With the study of a defect in HSE06 (with r2SCAN's lattice and size correction), we obtain for an interstitial H atom in TaTiLaO6 (P312) a H_i donor depth below the CBM, calculated with the HSE06 hybrid functional of 1.08 eV, an acceptor transition level of the defect above the valence band maximum (HSE06) of 4.92 eV, a deepest defect transition level measured from the nearer of the VBM and CBM (HSE06) of 1.08 eV and a formation energy of interstitial H⁺ at the valence band maximum (HSE06, relative to H2 gas) of -2.80 eV. With r2SCAN+rVV10, we obtain for TcSn7AlAg15Se8S16 (P1) a mass density of 5.22 g/cm³, a formation energy ΔE_cp relative to the most competing phases of 105 meV/atom and a cohesive energy of 3.48 eV per atom. With RPBE, we obtain for the (001) surface of Mn5SiB2 (I4/mcm) (slab: large) a H adsorption energy (RPBE) of -0.42 eV, a N adsorption energy (RPBE) of -1.47 eV and a RPBE adsorption energy of H relative to that of N of 1.05 eV. Calculations on MgSc4As4Te (P4/nmm) with r2SCAN+rVV10 yield a total magnetic moment per atom of 0.0 μB/atom.